Task: estimate the r2SCAN result for a neutral As vacancy in chalcopyrite ZnGeAs2 [I-42d] (32-atom cell) (remark: doubtful: the moment doesn't fit the electron count, so bands are partly filled on this k-mesh).
Answer: net spin magnetisation per cell 0.851 Bohr magnetons and maximum local spin moment 0.092 Bohr magnetons

Task: estimate the PBEsol result for a neutral C vacancy (site 2 of 2) in graphite (C) [P63/mmc] (under +3% of biaxial strain in the (0001) plane, 48-atom cell) (remark: doubtful: the cell's symmetry or starting geometry may have kept it from a lower structure).
Answer: net spin magnetisation per cell 2.081 Bohr magnetons and maximum local spin moment 0.210 Bohr magnetons

Q: What does PBEsol give for a neutral H interstitial in EuO [Fm-3m] (32-atom cell)?
A: The net spin magnetisation per cell is 110 Bohr magnetons and the maximum local spin moment is 6.457 Bohr magnetons.

Q: What does PBEsol give for a neutral zinc-site vacancy (site 1 of 2) in CdMgZn2S4 [#156] (32-site supercell) (remark: doubtful: the moment doesn't fit the electron count, so bands are partly filled on this k-mesh)?
A: The net spin magnetisation per cell is 1.559 Bohr magnetons and the maximum local spin moment is 0.218 Bohr magnetons.

Task: estimate the HSE03 result for a neutral arsenic-site vacancy in zinc blende indium(III) arsenide [#216] (32-site supercell) (remark: doubtful).
Answer: net spin magnetisation per cell 1 Bohr magnetons

Task: estimate the PBE+D3(BJ) result for zinc-site aluminum in Mg3ZnO4 [#221] (1 in every 4 substituted) (remark: doubtful).
Answer: net spin magnetisation per cell 0.281 Bohr magnetons and maximum local spin moment 0.029 Bohr magnetons

Task: estimate the PBE result for a neutral lithium-site vacancy (site 1 of 2) in Li2TaNbO6 [#146] (40-site supercell).
Answer: net spin magnetisation per cell 0.999 Bohr magnetons and maximum local spin moment 0.072 Bohr magnetons

Task: estimate the PBE result for cerium-site lanthanum in ceria (cerium(IV) oxide) (1 in every 8 substituted) (remark: doubtful).
Answer: net spin magnetisation per cell 0.332 Bohr magnetons and maximum local spin moment 0.021 Bohr magnetons

Task: estimate the AM05 result for a neutral aluminum-site vacancy in Ga3AlN4 [#215] (32-site supercell).
Answer: net spin magnetisation per cell 3 Bohr magnetons and maximum local spin moment 0.538 Bohr magnetons

Q: What does LDA give for silicon-site antimony (site 2 of 3) in 6H-silicon carbide [#186] (1 in every 24 substituted) (remark: doubtful)?
A: The net spin magnetisation per cell is 0.000 Bohr magnetons and the maximum local spin moment is 0.000 Bohr magnetons.

Q: What does r2SCAN give for P substituting for Se (4-fold site) in K3SbSe4 [R3c] (1 in 16)?
A: The net spin magnetisation per cell is 1 Bohr magnetons and the maximum local spin moment is 0.289 Bohr magnetons.

Q: What does LDA give for silicon-site antimony in GeSiN2O [#8] (1 in every 6 substituted)?
A: The net spin magnetisation per cell is 1 Bohr magnetons and the maximum local spin moment is 0.472 Bohr magnetons.